At the r2SCAN+rVV10 level, P-3m1 La2O3(0001) with a Fm-3m Ir(110) overlayer shows a closest atomic contact across the interface of 2.06 Å and an interface dipole barrier of 1.23 eV.
According to HSE, Si(111)/PdSi(001) heterointerface with Al atoms occupying Si sites (1.3·10¹⁴ at./cm²) (remark: an idealized interface; the same calculation in r2SCAN failed its lab check) has an n-type Schottky barrier ΦBn of 0.75 eV and a hole Schottky barrier height of 0.40 eV.